Crystal & Space group & System & Functional & DOS within ~0.2 eV of EF [states/eV per atom] & Strain-induced change in total energy [meV atom⁻¹] & Uniaxial stress (tension positive) [GPa] \\
\hline
Zr6WPt & I4/mmm & -2.4% uniaxial strain along [110], other dimensions held & DFT (PBEsol) & 1.042 & 7.662 & -5.322 \\